Calculated properties

| crystal | symmetry | method | CBM effective mass [m₀] |
|---|---|---|---|
| Ge(SO₃)₂ | No. 14 | r2SCAN meta-GGA | 0.65 |
| C12H12BrIO2 | P-1 | r2SCAN+rVV10 | 10.00 |
| Rb₄Sm₃BiS₈ | No. 166 | r2SCAN+rVV10 | 0.67 |
| BaTeSe2 | P2/m | r2SCAN+rVV10 | 0.22 |
| Al₂Te₂IBr | No. 8 | r2SCAN+rVV10 | 0.38 |
| Zr₂Ru₃Bi₂ | No. 160 | r2SCAN meta-GGA | 0.55 |
| FeV₂O₄ | No. 15 | r2SCAN+U | 13.00 |
| LiTlMnI₄ | No. 82 | r2SCAN+U+rVV10 | 3.10 |
| CdP₂O₆ | No. 15 | r2SCAN meta-GGA | 0.52 |
| AuScSe₂ | No. 166 | r2SCAN+rVV10 | 0.33 |
| Ca₃Mn₂O₆ | No. 139 | r2SCAN+U | 1.10 |
| Fr₂NaSbCl₆ | No. 225 | r2SCAN+rVV10 | 0.63 |